Computed values

r²SCAN predicts that InSb (F-43m) with Sn replacing 6.25% of the In atoms (9.0×10²⁰ cm⁻³) (ordered neutral dopants, lattice constants fixed at pristine r2SCAN+rVV10 values) (remark: not checked against measurements; rough, as the carriers share unlike valleys) has a mean lattice strain Δa/a on cell relaxation of 0.317 %, a dopant lattice expansion coefficient β = (Δa/a)/N of 3.51 Å³ and a theoretical Eg(strained) − Eg(unstrained) for the dopant-induced lattice strain alone of -0.058 eV.
HSE06 on r²SCAN geometries gives Ni_i in amorphous Y2O3 (ground-state site in each structural model, averaged over models) (remark: not checked against measurements; a learned potential made the glass) a triple donor level (2+/3+) above Ev of 0.66 eV and a double donor level (1+/2+) above Ev of 2.51 eV.
r²SCAN predicts that interstitial F in a stack of monoclinic HfO2(010) between TiN(001) electrodes with 7.5 extra O per nm² (in the electrode, 2.4 Å from interface 1, 9.4×10¹³ cm⁻²) (remark: one site in one model; the defect moves or rebonds away from this site) has a minimum bond length at the F atom (F–Ti bond) of 2.230 Å and a fluorine Bader charge of -0.88 e.
ωB97M-V/SMD//B3LYP-D4 gives the aqueous cleavage of the Si-O bond of Si-OH at a corner of the cage Si4O6, whose other corners bear H (a cluster model of SiO2) by water (pure water, 3 explicit water molecules added, via the associative pathway) (remark: this method missed its lab check) an Eel(reactant complex) − Eel(separated reactants) of -37.8 kJ mol⁻¹, a ΔE‡_el (separated reactants → TS1, Si-O bond formation) of -17.9 kJ mol⁻¹, an Eel(INT1, adduct) − Eel(separated reactants) of -27.8 kJ mol⁻¹, a relative electronic energy of TS2 (H transfer, separated reactants as zero) of -11.9 kJ mol⁻¹, a ΔE_elec of INT2 (adduct) vs. separated reactants of -10.8 kJ mol⁻¹ and a ΔE(TS3, H transfer) relative to isolated reactants of -11.6 kJ mol⁻¹.
r²SCAN molecular dynamics predicts that one impact of a neutral 25 eV C atom on bare monoclinic HfO2(-111) slab (normal incidence, impact parameters 0.80 Å to O (1.2 Å deep) and 1.59 Å to Hf (1.2 Å deep), slab at 0 K, depth measured from the topmost host atom, positive inward) (remark: the total energy wasn't well conserved; one trajectory, not a mean) has a substrate kinetic energy Ek at 0.4 fs of 0.00 eV, a substrate kinetic energy Ek at 3.6 fs of 0.00 eV, a substrate kinetic energy Ek at 6.7 fs of 0.00 eV, a substrate kinetic energy Ek at 9.8 fs of 0.01 eV, a substrate kinetic energy Ek at 12.9 fs of 0.05 eV and a substrate kinetic energy Ek at 16 fs of 0.43 eV.
HSE06 on r²SCAN geometries gives an O atom (bonded to 2 Ga and 2 Zn; 3.47 Å from the defect) at an O vacancy holding one H (charge +1; as H on metal; the missing O was bonded to 2 Ga and 2 Zn; nearest metals Zn at 1.7 Å, Ga at 1.9 Å, Ga at 2.3 Å, Zn at 2.4 Å and Ga at 3.4 Å) in amorphous In-Ga-Zn oxide (In:Ga:Zn = 1:3:2) (remark: such values missed their lab check; a learned potential made the glass) a NQCC C_Q for ¹⁷O of 2.78 MHz.
PBEsol with a finer k-mesh on r²SCAN+rVV10 geometries gives a wurtzite Al0.67Sc0.33N(0001) film sandwiched between Ti-terminated TiN(111) electrodes under short-circuit conditions (8 cation planes thick, ordered alloy with zigzag chains of the rarer cation, rock-salt TiN strained to fit the film, abrupt single-domain model, with 1/3 H added for each outermost cation at its top interface, polarized away from the top interface) (remark: not checked against measurements; the electrode is strained by up to 5.6%; includes any change in the interface's reconstruction) a ΔE relative to the stoichiometric interface, H2 reference at 0 K, uncorrected of -0.30 eV per H added.
DD-RSH-CAM gives the point defect Ir_Ta in orthorhombic Ta3N5 (site 8f (6 × N, mean bond length 2.09 Å)) (remark: spin-orbit coupling matters here, and is left out; less sure for a partly filled d or f shell) a transition level (1−/2+) above Ev of 1.08 eV, a transition level (1−/2+) below Ec of 1.23 eV, a double acceptor level (2−/1−) above Ev of 1.58 eV and a double acceptor level (2−/1−) below Ec of 0.73 eV.
optB88-vdW//rev-vdW-DF2 predicts that the reaction Ru(CH2CHCH2)2(cod)* → Ru(cyclo[CCH2CH2CHCHCH2CH2CH])(CH2CHCH2)2* + H* on Ru(0001) precovered with 7.5 CO per nm² (1.59 nm² cell, cod: 1,5-cyclooctadiene) (remark: the same calculation in rev-vdW-DF2 missed its lab check on clean surfaces' barriers; the barrier may be too high, as the path starts above the reactants' lowest state; the clean surface's value is doubtful) has a TS energy shift, covered minus clean surface, gas-referenced of 0.73 eV.
binary-encounter-Bethe (BEB) theory on G0W0 levels//ωB97X-D3(BJ) gives gaseous CHFBr2 (name: dibromofluoromethane) (remark: not checked against measurements) an electron-impact TICS at 12 eV of 0.346 Å², an electron-impact TICS at 15 eV of 1.91 Å², an electron-impact TICS at 20 eV of 4.41 Å², an electron-impact TICS at 30 eV of 7.89 Å², an electron-impact TICS at 50 eV of 10.7 Å² and an electron-impact TICS at 70 eV of 11.2 Å².
rev-vdW-DF2 predicts that RuCpEt(CO)2 adsorbed on bare Cu(111) (adsorbed as the whole molecule, 1.14 per square nanometre) (remark: the same calculation in r2SCAN+rVV10 missed its lab check) has an adsorption energy (negative if bound) of -0.47 eV.
r²SCAN+rVV10 predicts that a gain peak (mostly the symmetric C-H stretch of CH3 bonded to O) in the infrared difference spectrum (after less before, reacting groups only, field normal to the surface, 20 cm-1 line width) of the step O-H* + Si(nPr)(OMe)3 → O-Si(OMe)3* + C3H8 on SiO2(101) (α-cristobalite, 4.9 single silanols/nm²) (in-plane cell area of 1.6 nm²) (remark: not checked against measurements; the product may have lower forms) has an increase in infrared intensity per cell (equivalent single line of the same height) of 35 km/mol.
r²SCAN on HSE06 geometries predicts that N on As's site next to Si on Ga's site in zinc-blende GaAs [F-43m] (charge 0, spin 1/2, about Cs symmetry, nucleus: Ga with 1 N at 2.14 Å and 3 As at 2.49 to 2.52 Å, 3.3 Å from the atom with the most spin) (remark: this charge is never the stable one; probably depends on the cell's size; rough, as it's sensitive to the k-mesh; the isotropic part lacks core polarization; in a test radical the isotropic part was over 25% off the all-electron value) has a ⁶⁹Ga isotropic hyperfine coupling of 138 MHz and a dipolar hyperfine coupling T(⁶⁹Ga) (A∥ = A_iso + 2T) of 4.60 MHz.
HSE06 on r²SCAN geometries predicts that an O atom (bonded to 4 In; 2.79 Å from the defect) at an O vacancy holding one H (charge +1; as H on metal; the missing O was bonded to 2 In, 1 Ga and 1 Zn; nearest metals Zn at 2.0 Å, In at 2.2 Å, In at 2.3 Å, Ga at 2.5 Å and In at 3.3 Å) in amorphous In-Ga-Zn-O (In:Ga:Zn = 1:2:1) (remark: such values missed their lab check; a learned potential made the glass) has a NQCC C_Q for ¹⁷O of -1.72 MHz.
r²SCAN+rVV10 predicts that one Kr atom in vitreous MgAl2O4 (most favorable site in one cell, center to nearest glass atom 1.63 Å before insertion, shortest contact after insertion 2.63 Å for Kr–O, no thermal motion) (remark: a learned potential made the glass; bonds of the glass change) has an atoms-in-molecules (AIM) charge on krypton of -0.04 e, a maximum displacement magnitude among the glass matrix atoms of 1.36 Å and an E_strain (glass) of 1.30 eV.
rev-vdW-DF2//r²SCAN+rVV10 gives ZrCl4 on Ge(110) terminated by one H atom per surface Ge atom (adsorbed as the whole molecule, 0.74 per square nanometre) (remark: not checked against measurements) an adsorption energy (negative if bound) of -0.36 eV.
r²SCAN+rVV10 predicts that the point defect F_As in tetragonal Al2SbAs [P-4m2] (alloy with an ordered atomic arrangement) has a shortest F–Al bond length, q = +2 of 1.88 Å, a Δr(F) from the lattice site, q = +2 of 1.10 Å, a shortest F–Al bond length, q = 0 of 1.87 Å and a Δr(F) from the lattice site, q = 0 of 1.36 Å.
HSE06 predicts that the F_O–Sr_Zr complex in m-ZrO2 (most stable geometry for each charge state) (remark: not checked against measurements) has a lowest eigenvalue of the elastic dipole tensor in charge state -1, with the Fermi level at the VBM (positive for lattice expansion) of 11.4 eV, an intermediate principal component of the defect elastic dipole in charge state -1, Fermi energy at the valence-band maximum, positive for a defect that expands the host of 15.7 eV and a largest elastic dipole eigenvalue at charge -1, Fermi energy at the valence-band maximum (positive if the lattice expands) of 23.1 eV.
r²SCAN+rVV10//rev-vdW-DF2 gives Ir(cod)Cp adsorbed on Ir(211) precovered with 7.7 CO per nm² (1.82 nm² cell, cod: 1,5-cyclooctadiene) (remark: the same calculation in rev-vdW-DF2 missed its lab check on clean surfaces) a formation energy (against Ir(cod)Cp(g)) of -2.08 eV.
HSE06 on r²SCAN geometries predicts that an extra Ru atom in amorphous Y2O3 (mean over cells' lowest sites) (remark: not checked against measurements; a learned potential made the glass; charge or spin leaves the guest in some cells; an electronic state is unsure) has an acceptor level (1−/0) above Ev of 4.53 eV.
r²SCAN+rVV10 on rescaled r²SCAN geometries predicts that F trapped at a vacancy of Al in Ti2AlN [P63/mmc] (F next to 3 Ti, including the vacancy's formation, F taken from F2 gas, removed Al referred to the pure element) (remark: not checked against measurements) has a heat of solution without zero-point correction of -1.42 eV and a solution energy with zero-point vibrational energy (ZPVE) evaluated at the r2SCAN level of -1.38 eV.
r²SCAN on r²SCAN+rVV10 geometries gives an O atom (in C5H7O2; bonded to C, and to Zn of the surface; one of 2 alike) of reacted acetylacetone (enol) (split into C5H7O2 (on Zn) and H (on O)) on pristine (10-10)-oriented slab of wurtzite-phase ZnO (adsorbed at an areal density of 0.75/nm²) (remark: other products may be lower) a Q_Bader of O (ground state) of -1.23 e, a Bader charge of O with the core hole (hole charge included) of -0.75 e and a number of electrons gained by the adsorbate on core-hole formation from Bader analysis, which overestimates the charge transfer of 0.20.
r²SCAN + transition-state theory predicts that H interstitial in amorphous SnO2 (independent structural model 4 with 156 atoms) (remark: a learned potential made the glass; the activation energy is too high, to judge by measurements on In-Ga-Zn oxides) has an Arrhenius activation energy of the defect diffusivity (q = +1, 100–400 °C) of 1.22 eV and a log D0 (base 10, D0 in cm²/s) from the Arrhenius relation D = D0 exp(-Ea/kT), q = +1, 100 to 400 °C of -1.4.
ωB97M-V/SMD//B3LYP-D4 gives the aqueous-phase oxidation of Zn(OH)(H2O)2-TeH (a model cluster for ZnTe) with Br2 at the Zn-Te bond (3 more waters included explicitly, 1 mol dm⁻³ etchant, oxidation proceeds stepwise) (remark: this method missed its lab check; a structure keeps a stray imaginary mode; includes the metal's uptake of water; the metal may hold too few waters) a Gibbs free energy of the product complex relative to the separated reactants at 25 °C of -195.8 kJ mol⁻¹.
RPBE on r²SCAN geometries gives the point defect Ta_Nb in hexagonal NbSi2 [P6222] (remark: not checked against measurements) a Ta impurity formation energy, referenced to bulk Ta and bulk Nb of 0.23 eV.
PBEsol ΔSCF on r²SCAN+rVV10 geometries predicts that an N atom (bonded to 2 C and Zr, and to Mg of the surface; N-C 1.46 Å, N-Zr 2.09 Å, N-surface Mg 2.45 Å) of intact adsorbed Zr(NMe2)4 on bare MgO(100) (coverage 0.71 per nm²) (remark: its lab check passed, but had no case like this) has a N 1s core ionization energy (relative to the vacuum level of the surface with no adsorbate, calibrated using one experimental peak) of 402.86 eV.
PBEsol ΔSCF on r²SCAN+rVV10 geometries gives a C atom (bonded to O and 3 C) of intact adsorbed tBuOH on pristine rhodium (111) substrate (adsorbed at an areal density of 1.01/nm²) (remark: its lab check passed, but had no case like this) an EB(C 1s) (EF = 0, calibrated to one experimental line) of 286.62 eV.
r²SCAN predicts that Mg-doped Si (Fd-3m, 7.7×10²⁰ cm⁻³, 1.56 at.% substitutional Mg) (periodically repeated neutral impurity with -43m point symmetry, at the pure host's r2SCAN lattice constants) (remark: not checked against measurements) has an average first-shell distance around magnesium of 2.550 Å, a distance of Mg from the ideal lattice position of 0.00 Å, a magnetic moment per impurity atom of 1.5 μ_B and an average nearest-neighbor distance of the replaced atom in the undoped crystal of 2.357 Å.
HSE06 on r²SCAN geometries predicts that a Zn atom (bonded to 5 O; to 4 O without the defect; 2.36 Å from the defect) at interstitial H (charge -1; as a hydroxyl; nearest metals Zn at 2.4 Å, Zn at 2.4 Å, Zn at 2.6 Å, Zn at 2.8 Å and In at 2.9 Å) in amorphous In-Zn oxide (In:Zn = 1:5) (remark: such values missed their lab check; a learned potential made the glass; it may ionize in a larger cell; metals trap two of the electrons, and in HSE06 such forms are almost never as stable as charge +1) has a ⁶⁷Zn NQCC (C_Q) of -9.5 MHz.
r²SCAN molecular dynamics predicts that the recoil ejection of O from the surface of Si3N4(10-10) (β), bare then modified, 2 N ⟶ 3 O at 0.8 nm⁻² (T = 0 K, cell area A = 1.32 nm², outward recoil ⊥ surface, outermost O bound to 2 substrate Si atoms) (remark: not checked against measurements) has a threshold energy for recoil ejection of 9.20 eV and a recoil threshold in units of the frozen-atom removal energy of 1.10.
r²SCAN predicts that cubic HfC [Fm-3m] ([110] tensile deformation with full transverse and shear relaxation) (remark: past the first instability in r2SCAN) has a lowest vibrational frequency of a small supercell strained 17.5% in tension (rigid translations removed, imaginary shown as negative) of -3.30 THz, a lowest vibrational frequency of a small supercell strained 20% in tension (rigid translations removed, imaginary shown as negative) of -6.24 THz and a lowest vibrational frequency of a small supercell strained 22.5% in tension (rigid translations removed, imaginary shown as negative) of -7.95 THz.
HSE06 ΔSCF on r²SCAN geometries predicts that an O atom (neighbours Ga at 1.86 Å (which has 4 O), Ga at 1.89 Å (4 O), In at 2.17 Å (4 O); 2.4 Å from the defect) at an O vacancy (charge 0; the missing O was bonded to 2 In and 1 Ga; nearest metals In at 1.4 Å, In at 2.3 Å, Ga at 2.4 Å, In at 3.1 Å and Zn at 3.2 Å) in amorphous InGaZnO4 generated with a cooling rate of 3 K/ps (remark: not checked against measurements; a learned potential made the glass) has a ΔEB(O 1s) with respect to the pristine-film O average of 0.36 eV.